First-principles data

CoPt2Cu5 (space group I4/mmm); r²SCAN; cell volume per atom: 12.5 Å³/atom